When WF6 adsorbed on a free monolayer of MoSe2 (coverage 0.66 per nm², intact) is calculated with r2SCAN+rVV10, the shortest nonbonded distance from adsorbate W to surface Se is 4.39 Å and the largest change in W-F bond length on adsorption is 0.003 Å.